Crystal & Symmetry & Case & Theory & Remark & Result & lab value \\
\hline
altaite (PbTe) & - & (001) slab, 9.6 Å thin film & HSE06@PBE & - & computed smallest direct gap 1.120 eV & bulk PbTe (rocksalt, Fm-3m): smallest direct gap = 0.32 eV (300 K, direct) \\
stannite Cu2HgSnSe4 & I-42m & neutral Se-on-Sn antisite, 32-atom cell & GGA-PBEsol & - & mean outward shift of the defect site's first shell of neighbours 0.023 Å; largest shift of a host atom 0.108 Å & - \\
LiOH & - & neutral missing H atom (VH) in a sheet, 24-atom simulation cell, with respect to the elemental phases & r²SCAN & - & formation energy 2.95 eV & - \\
NbMoSe4 & P-6m2 & - & rev-vdW-DF2 & - & lattice constant a 3.386 Å; lattice constant c 12.73 Å & - \\
Hf$_2$ZrTi$_3$C$_2$N$_4$ & Amm2 & - & GGA-PBE & - & energy of mixing from HfZr2CN2 and HfTi2CN2 in the I4mm structure 35.88 meV/atom & - \\
TaW3 & R-3m & - & GGA-PBE & - & lowest optical phonon at the zone centre (negative if imaginary) 138.6 cm⁻¹ & - \\
CdI2-type SnSe$_2$ & - & sheet, 1 ML & LDA & - & hole mass (harmonic mean over directions) 0.331 m_e & - \\
(100) Si$_2$CGe surface & Pmn2$_1$ & 6.5 Å thin film & GGA-PBEsol & - & surface energy 0.88 J/m² & - \\
(11-20) B$_3$As$_2$Sb surface & P3m1 & 7.0 Å thin film & GGA-PBEsol & - & surface energy 1.40 J/m² & - \\
SnGeSi6O16 & C2/m & - & LDA & doubtful: it includes the strain energy of another functional's geometry & energy of mixing from GeSi3O8 and SnSi3O8 in the P2/m structure 5.952 meV/atom & - \\
SrAlGeH & P3m1 & (11-20) surface, 8.5 Å film & optB88-vdW & - & ionization potential 4.10 eV & - \\
(010) FeB-type LaSi surface & Pnma & 5.9 Å thin film & r²SCAN & - & density of states within about 0.2 eV of the Fermi level 0.983 states/eV per atom & - \\
(11-20) ZrWC$_2$ surface & P-6m2 & 7.6 Å thin film & GGA-PBEsol & - & work function 3.45 eV & - \\
Na$_2$LiCo$_3$O$_6$ & C2/m & - & GGA-PBE & - & formation energy -1.37 eV per atom & - \\
(010) TiPdSi$_2$ surface & P2$_1$/m & 5.3 Å thin film & GGA-PBE & - & density of states within about 0.2 eV of the Fermi level 0.735 states/eV per atom & - \\
beta1-Ni$_3$Si & - & - & GGA-PBE & doubtful & density of states within about 0.2 eV of the Fermi level 0.473 states/eV per atom & - \\